Simulation summary

| compound | space group | system | functional | remark | defect formation energy [eV] |
|---|---|---|---|---|---|
| PtNi₃Si₄ | Pm, #6 | neutral Si_{Ni} center (site 3 of 3), 32-atom cell, from the pure elements | r²SCAN | doubtful: it includes the strain energy of another functional's geometry | 3.13 |
| NiCu₂Zn | P4/mmm, #123 | neutral V_{Cu} center, 32-atom cell, from the pure elements | SevenNet-0 (machine-learned potential) | - | 0.75 |
| rock-salt CsI | - | neutral V_{I} center, 32-atom cell, Cs-rich | MACE-MPA-0 (machine-learned potential) | - | -0.33 |
| CdHg₂S₃ | P3m1, #156 | neutral V_{Hg} center (site 1 of 2), 24-atom cell, from the pure elements | PBEsol | - | 2.63 |